Computed values

Calculations on GePb₇Sn₂ in R3m with MACE-MPA-0 (machine-learned potential) yield a Hill shear modulus of 6.66 GPa, a Hill-averaged Young's modulus of 18.56 GPa, a C11 of 39.34 GPa, a C12 of 24.50 GPa, a C13 of 23.35 GPa and a C33 of 37.72 GPa. Calculations on AgInS₂ in P3m1 with PET-OMAD-S (machine-learned potential) yield a Hill shear modulus of 16.46 GPa, a Hill-averaged Young's modulus of 45.83 GPa, a C11 of 89.77 GPa, a C12 of 54.96 GPa, a C13 of 54.59 GPa and a C33 of 139.1 GPa. Calculations on CSY₂ in P6₃/mmc with DFT-PBEsol yield a Hill shear modulus of 77.07 GPa, a Hill-averaged Young's modulus of 188.2 GPa, a C11 of 211.3 GPa, a C12 of 64.24 GPa, a C13 of 56.52 GPa and a C33 of 234.5 GPa. Calculations on TiRu2IrAl2 in Cmmm with PET-OMAD-S (machine-learned potential) yield a Hill shear modulus of 112.7 GPa, a Hill-averaged Young's modulus of 287.5 GPa, a Poisson's ratio (Voigt–Reuss–Hill average) of 0.276, an isotropic aggregate V_P of 5.990 km/s, a transverse sound velocity v_t of the polycrystalline aggregate of 3.333 km/s and an elastic-constant Debye temperature T_D of 463.6 K. With PET-OMat-S+D3(BJ) (machine-learned potential), we obtain for Ba₃O₉Sc₂W in P3̄m1 a Hill shear modulus of 82.09 GPa, a Hill-averaged Young's modulus of 203.8 GPa, a C11 of 242.1 GPa, a C12 of 77.32 GPa, a C13 of 73.34 GPa and a C33 of 248.9 GPa. Calculations on CsCl-type CsI in Pm-3m (at 1 GPa) with PET-OMAD-S (machine-learned potential) yield a Hill shear modulus of 9.81 GPa, a Hill-averaged Young's modulus of 24.58 GPa, a C11 of 28.95 GPa, a C12 of 10.39 GPa, a C44 of 10.18 GPa and a Poisson's ratio (Voigt–Reuss–Hill average) of 0.253. In the lab, CsI (CsCl type, Pm-3m) at ambient pressure shows a shear modulus of 7.3 GPa, a C11 of 24.5 GPa (single crystal, 298 K), a C44 of 6.29 GPa (single crystal, 298 K, adiabatic) and a Poisson's ratio of 0.256 (300 K, Hill average of measured single-crystal constants, ultrasonic pulse). In the lab, CsI (cubic, Pm-3m) at ambient pressure shows a Young's modulus of 18 GPa (polycrystal, 293 K) and a C12 of 6.6 GPa (single crystal, 298 K). Calculations on Se₃SnTeZn₂ in Cm with DFT-PBEsol yield a Hill shear modulus of 21.38 GPa, a Hill-averaged Young's modulus of 54.56 GPa, a highest zone-center phonon frequency of the computed cell of 224.0 cm-1, a mixing enthalpy with respect to P4̄2m Zn₂SnSe₄ and P4̄2m Zn₂SnTe₄ of 9.144 meV atom⁻¹, a Poisson's ratio (Voigt–Reuss–Hill average) of 0.276 and an isotropic aggregate V_P of 3.538 km/s. With MACE-MPA-0 (machine-learned potential), we obtain for Cu₃S₄Ti in P4̄3m a Hill shear modulus of 22.91 GPa, a Hill-averaged Young's modulus of 56.21 GPa, a C11 of 76.19 GPa, a C12 of 13.29 GPa, a C44 of 18.50 GPa and a Poisson's ratio (Voigt–Reuss–Hill average) of 0.227. Calculations on Ca₂YZn₃ in P4/mmm with PET-MAD-S 1.6 (machine-learned potential) yield a Hill shear modulus of 28.73 GPa, a Hill-averaged Young's modulus of 70.65 GPa, a C11 of 73.93 GPa, a C12 of 29.78 GPa, a C13 of 28.03 GPa and a C33 of 72.40 GPa. Calculations on InB4NAs4 in R3m with PET-MAD-S 1.6 (machine-learned potential) yield a Hill shear modulus of 90.37 GPa, a Hill-averaged Young's modulus of 218.6 GPa, a C11 of 269.0 GPa, a C12 of 54.95 GPa, a C13 of 43.63 GPa and a C33 of 305.7 GPa. With DFT-PBEsol, we obtain for Li₂Na₂O₄Sn in C2/m a Hill shear modulus of 42.49 GPa, a Hill-averaged Young's modulus of 105.9 GPa, a Poisson's ratio (Voigt–Reuss–Hill average) of 0.246, an isotropic aggregate V_P of 5.785 km/s and a transverse sound velocity v_t of the polycrystalline aggregate of 3.357 km/s. With rVV10, we obtain for Br₈SnZr in P2 a Hill shear modulus of 6.92 GPa, a Hill-averaged Young's modulus of 18.02 GPa and a Poisson's ratio (Voigt–Reuss–Hill average) of 0.302.